Calculated properties

| Crystal | Symmetry | Functional | Result |
|---|---|---|---|
| Ba7Bi2SbO2 | I4/mmm | r²SCAN+rVV10 | resistivity times mean free path along worst axis 124 ×10⁻¹⁶ Ω m² |
| Mn2Fe4GeSi | P-4m2 | r²SCAN | resistivity times mean free path along worst axis 10.7 ×10⁻¹⁶ Ω m²; spin polarisation of current 62 % |
| NiPd2Ge4 | R-3m | r²SCAN | resistivity times mean free path along worst axis 22.5 ×10⁻¹⁶ Ω m² |
| Sc4Ga2O | P21/m | r²SCAN | resistivity times mean free path along worst axis 109 ×10⁻¹⁶ Ω m² |
| IrPd2Pt6 | C2/m | r²SCAN | resistivity times mean free path along worst axis 5.93 ×10⁻¹⁶ Ω m²; spin polarisation of current 1 % |
| Mg2TaNbN4 | P2/m | r²SCAN | resistivity times mean free path along worst axis 42.6 ×10⁻¹⁶ Ω m² |
| Tl5Cu14Se10 | C2/m | r²SCAN | resistivity times mean free path along worst axis 253 ×10⁻¹⁶ Ω m² |
| NdFeSi | P4/nmm | r²SCAN | resistivity times mean free path along worst axis 35.2 ×10⁻¹⁶ Ω m² |